- C8H8CuN14O4 (P21/c): r2SCAN+rVV10 enthalpy of formation -0.14 eV/atom
- Nd6N3S4Br (Pnma, No. 62): r2SCAN meta-GGA enthalpy of formation -2.11 eV/atom
- Ta8Nb (I4/mmm): r2SCAN meta-GGA enthalpy of formation 0.00 eV/atom
- Sn2KRbAs2 (P3m1, No. 156): r2SCAN+rVV10 enthalpy of formation -0.50 eV/atom
- GaHf3C (Cmcm, No. 63): r2SCAN meta-GGA enthalpy of formation -0.77 eV/atom
- Pd6Mg2P (Immm, No. 71): r2SCAN meta-GGA enthalpy of formation -0.61 eV/atom
- Pt5Pd5Fe2 (C2/m, No. 12): r2SCAN meta-GGA enthalpy of formation -0.19 eV/atom
- Np3LaCs4O12 (I4/mmm, No. 139): r2SCAN+U enthalpy of formation -2.87 eV/atom
- V4FeNiO12 (C2, No. 5): r2SCAN+U enthalpy of formation -2.15 eV/atom
- Sn2CuNi (Pmma, No. 51): r2SCAN meta-GGA enthalpy of formation -0.02 eV/atom
- GaZn4Ag2 (C2/m, No. 12): r2SCAN meta-GGA enthalpy of formation 0.03 eV/atom
- VMn2Ge (Fm-3m, No. 225): r2SCAN meta-GGA enthalpy of formation -0.25 eV/atom
- Zr3Ru2Rh (P4/mmm): r2SCAN meta-GGA enthalpy of formation -0.74 eV/atom
- Mo4Ta5Hf (P4/mmm, No. 123): r2SCAN meta-GGA enthalpy of formation -0.13 eV/atom
- Zn5Au3 (Cmmm, No. 65): r2SCAN meta-GGA enthalpy of formation -0.17 eV/atom
- Hf2Pd9Cu (P4/mmm): r2SCAN meta-GGA enthalpy of formation -0.62 eV/atom
- AlCu4Sr2Si3 (P-4m2, No. 115): r2SCAN meta-GGA enthalpy of formation -0.33 eV/atom
- Ga8Ir3Sr3 (Immm, No. 71): r2SCAN meta-GGA enthalpy of formation -0.50 eV/atom
- FeNiCl6 (C2/m, No. 12): r2SCAN+U+rVV10 enthalpy of formation -0.78 eV/atom
- SnZn2Rh4Co (P4/mmm, No. 123): r2SCAN meta-GGA enthalpy of formation -0.36 eV/atom
- Mn2Ge (P-62m, No. 189): r2SCAN meta-GGA enthalpy of formation -0.18 eV/atom
- Ni4SiB (Pnma, No. 62): r2SCAN meta-GGA enthalpy of formation -0.40 eV/atom
- GaPt9V2 (P4/mmm, No. 123): r2SCAN meta-GGA enthalpy of formation -0.52 eV/atom
- Ir2FeGe4 (C2/m, No. 12): r2SCAN meta-GGA enthalpy of formation -0.13 eV/atom